HfSi2GeO8 in Immm
functional: DFT (PBEsol)
transverse sound velocity v_t of the polycrystalline aggregate: 4.612 km/s
θ_D from the mean sound velocity: 723.3 K

NiAu5Sn6 in R-3
functional: PET-OMat-S (machine-learned potential)
transverse sound velocity v_t of the polycrystalline aggregate: 1.234 km/s
θ_D from the mean sound velocity: 147.0 K

Co5IrNi3 in P31m
functional: PET-OMat-S (machine-learned potential)
transverse sound velocity v_t of the polycrystalline aggregate: 3.022 km/s
θ_D from the mean sound velocity: 444.8 K

Ta10CoRh in I4/mmm
functional: PET-OMat-S (machine-learned potential)
transverse sound velocity v_t of the polycrystalline aggregate: 1.804 km/s
θ_D from the mean sound velocity: 234.6 K

Cs6AgAu3I2 in I4mm
functional: MACE-MPA-0+D3(BJ) (machine-learned potential)
transverse sound velocity v_t of the polycrystalline aggregate: 1.129 km/s
θ_D from the mean sound velocity: 108.2 K

Li2SnGeSeS3 in Cm
functional: DFT (PBEsol)
transverse sound velocity v_t of the polycrystalline aggregate: 1.932 km/s
θ_D from the mean sound velocity: 231.4 K

Au2HgCl3I in P1
functional: DFT (PBEsol)
remark: doubtful: it relaxed to a cell whose proportions differ from the given one's by over 8%
transverse sound velocity v_t of the polycrystalline aggregate: 0.660 km/s
θ_D from the mean sound velocity: 71.01 K

Ba2ZnAsP in Ima2
functional: DFT (PBEsol)
transverse sound velocity v_t of the polycrystalline aggregate: 2.028 km/s
θ_D from the mean sound velocity: 220.3 K

HgZn2Se3 in Imm2
functional: DFT (PBEsol)
transverse sound velocity v_t of the polycrystalline aggregate: 1.886 km/s
θ_D from the mean sound velocity: 217.4 K

Na2Be2SbAs in P-6m2, 1 + 1 superlattice
functional: DFT (PBEsol)
transverse sound velocity v_t of the polycrystalline aggregate: 2.885 km/s
θ_D from the mean sound velocity: 346.1 K

W2Al2S5O3 in P1
functional: PET-OMAD-S (machine-learned potential)
transverse sound velocity v_t of the polycrystalline aggregate: 3.159 km/s
θ_D from the mean sound velocity: 421.6 K

Cd2Hg2S3Te in Pc
functional: Stillinger-Weber (force field)
transverse sound velocity v_t of the polycrystalline aggregate: 2.036 km/s
θ_D from the mean sound velocity: 225.8 K

Zr2VMn in R-3m
functional: DFT (PBEsol)
transverse sound velocity v_t of the polycrystalline aggregate: 2.405 km/s
θ_D from the mean sound velocity: 315.5 K

CsKAg2O4 in C2
functional: DFT (PBEsol)
transverse sound velocity v_t of the polycrystalline aggregate: 1.514 km/s
θ_D from the mean sound velocity: 179.0 K

Mo2IrNi in Pmmm
functional: r2SCAN meta-GGA
transverse sound velocity v_t of the polycrystalline aggregate: 3.248 km/s
θ_D from the mean sound velocity: 448.3 K

Rb2PdF2IBr in Pm
functional: SevenNet-0 (machine-learned potential)
transverse sound velocity v_t of the polycrystalline aggregate: 1.127 km/s
θ_D from the mean sound velocity: 120.0 K